DFT results

Formula, System, Functional, Remark, Calculated band gap of the undoped host [eV]
InGaZnO4 (space group R3m) doped with 1.4×10²¹ cm⁻³ As on 11.1% of the Ga sites, "periodically doped crystal, Ga and Zn segregated by layer, neutral dopants in a Cs configuration, cell held at the pristine r2SCAN size and shape, no spin-orbit interaction", HSE06 on r2SCAN geometries, not checked against measurements, 2.995
3C polytype of SiC (F-43m) with magnesium substituting for 6.25% of the carbon at a dopant density of 3.0×10²¹ cm⁻³, "non-SOC calculation, ordered array of charge-neutral dopants, undoped r2SCAN cell parameters, dopant point group 3m", HSE06 on r2SCAN geometries, not checked against measurements, 2.223